Simulation summary

hybrid DFT (HSE06) gives the (100) surface of PbCdS2 (space group Pmn21) (5.8 Å film) a conduction band minimum below the vacuum level of 3.98 eV. PBE+D3(BJ) gives an orthorhombic lanthanum lutetium oxide(100) slab (12.0 Å film) a conduction band minimum below the vacuum level of 2.13 eV. DFT (LDA) predicts that an InGa$_2$As$_3$(100) slab (space group Imm2, No. 44) (8.1 Å film) has a conduction band minimum below the vacuum level of 4.19 eV. DFT (LDA) predicts that a sheet of WMoS4 (space group Pmmn) (2 layers) has a conduction band minimum below the vacuum level of 4.41 eV. PBE0@PBE gives a CdZn$_2$Te$_3$(11-20) slab (space group P3m1, No. 156) (4.3 Å film) a conduction band minimum below the vacuum level of 2.42 eV. HSEsol predicts that an ordered Sc$_{0.5}$Al$_{0.5}$N(110) slab (space group P4/mmm, No. 123) (4.3 Å film) has a conduction band minimum below the vacuum level of 2.10 eV. PBE+D3(BJ) predicts that a sheet of AuI (space group P42/ncm) (2 layers) has a conduction band minimum below the vacuum level of 3.33 eV. PBE+D4 predicts that a sheet of Bi2Te3 (space group R-3m) (3 layers) has a conduction band minimum below the vacuum level of 3.76 eV. Measurements on Bi2Te3 (R-3m) find an electron affinity of 5.2 eV.